crystal & functional & work of separation [J/m²] & work of adhesion (at most twice the metal's surface energy) [J/m²] & contact angle [degrees] & spacing [Å] \\
\hline
Re(0001) on top of rock salt-structured HfN(001) & r2SCAN+rVV10 & 3.53 & 3.53 & 84.1 & 2.39 \\